Calculated properties

Within r²SCAN+rVV10, SrZrCl6 (R-3) is found to have a conduction-band effective mass of 4.90 m0.
Ca5Bi3H (P6_3/mcm) was studied in r²SCAN+rVV10, where its conduction-band effective mass equals 1.40 m0.
Within r²SCAN+rVV10, C4H8N10O4 (P21/c) is found to have a conduction-band effective mass of 6.00 m0.
K2Na4Fe2O5 (P4_2/mnm) was studied in r²SCAN+U, where its conduction-band effective mass equals 0.67 m0.
KHfS2F (P2_1/m) was studied in r²SCAN, where its conduction-band effective mass equals 0.77 m0.
Within r²SCAN, zircon-type NbBO4 is found to have a conduction-band effective mass of 4.90 m0.
Ba2CaS3 (Immm) was studied in r²SCAN+rVV10, where its conduction-band effective mass equals 0.45 m0.
Cs2PtBr2F4 (I4/mmm) was studied in r²SCAN+rVV10, where its conduction-band effective mass equals 0.42 m0.
Within r²SCAN, double perovskite Ba2YbNbO6 is found to have a conduction-band effective mass of 14.00 m0.
MnTi2O5 (Cmcm) was studied in r²SCAN+U, where its conduction-band effective mass equals 2.70 m0.
Rb2YPuS4 (P2/m) was studied in r²SCAN+rVV10, where its conduction-band effective mass equals 10.00 m0.
Within r²SCAN+rVV10, AlGeSe3 (P-31m) is found to have a conduction-band effective mass of 0.18 m0.